| formula | system | method | kinetic energy of the SiCl along the normal (at 9.44 fs) [eV] | kinetic energy of the SiCl along the normal (at 19.55 fs) [eV] | kinetic energy of the SiCl along the normal (at 32.52 fs) [eV] | kinetic energy of the SiCl along the normal (at 47.51 fs) [eV] | kinetic energy of the SiCl along the normal (at 65.11 fs) [eV] | kinetic energy of the SiCl along the normal (at 87.11 fs) [eV] |
|---|---|---|---|---|---|---|---|---|
| Si(100)(2×1) with H–Si–Si–H dimers after replacement of H by Cl to a coverage of 1.7 × 10¹⁴ atoms/cm² | recoil ejection of SiCl from the surface, single 10.16 eV recoil event, entire SiCl fragment knocked perpendicularly away from the surface, initially held by 3 Si–Si bonds with its Si atom 1.95 Å lower than the highest atom, lateral cell area 1.18 nm², 0 K | r2SCAN molecular dynamics | 9.16 | 6.99 | 4.45 | 3.01 | 2.12 | 1.29 |